Simulation summary

| Crystal | Space group | Method | Enthalpy of formation [eV/atom] | measured |
|---|---|---|---|---|
| scheelite-type strontium molybdate | No. 88 | HSE | -2.57 | formation enthalpy = -1561.1 kJ/mol (298 K) |
| α-bismuth tantalate | - | LAK | -2.50 | - |
| Li2In2GeS6 | Cc | r²SCAN+D4 | -0.93 | - |
| zinc selenite | No. 61 | rev-vdW-DF2 | -1.16 | ZnSeO3 (β): formation enthalpy = -652.7 kJ/mol (298 K, approximate, derived from dissolution enthalpy, acid solution calorimetry) |
| NaH | Fm-3m | r²SCANh | -0.29 | formation enthalpy = -0.297 eV/atom (rock-salt, 298 K) |
| BaLa₂ZnO₅ | No. 140 | r²SCAN | -3.07 | - |
| lithium nitrate | No. 167 | vdW-DF-cx | -1.07 | formation enthalpy = -115.35 kcal/mol (298 K) |
| Ba₂GdInSe₅ | No. 36 | AM05 | -1.63 | - |